With PBEsol, we obtain for AlZr₅HfAs₂ [Amm2, No. 38] a N(E) within ~0.4 eV of E_F of 0.540 states/eV per atom, a shear modulus (VRH average) of 66.91 GPa, an E_VRH of 171.0 GPa, a maximum zone-centre phonon frequency ω_max of the modelled cell of 423.5 cm^-1, a mixing energy relative to Zr₆AlAs₂ and Hf₆AlAs₂ in the P6̄2m structure of 13.99 meV/atom and a Poisson's ratio (Hill) of 0.278.
With PBEsol, we obtain for a Ni atom occupying a Cr lattice site in TaCr₃Cu₂S₈ [R3̄m, No. 166] (1 out of 6) (remark: not the ground state) a N(E) within ~0.4 eV of E_F of 0.393 states/eV per atom, a spin polarisation in the vicinity of the Fermi level of 12.18 %, a total spin moment per cell of 12.97 Bohr magnetons and a maximum spin magnetic moment on a single atom of 2.592 Bohr magnetons.
With LDA, we obtain for a vanadium atom occupying a Cu lattice site (site 2 of 2) in Cu₃AsSe₄ [I4̄2m, No. 121] (6.67% V doping) a N(E) within ~0.4 eV of E_F of 0.386 states/eV per atom.
With r²SCAN, we obtain for N substituting for C (site 2 of 2) in Ti4C3S [P63/mmc] (16.7% N) a N(E) within ~0.4 eV of E_F of 0.353 states/eV per atom.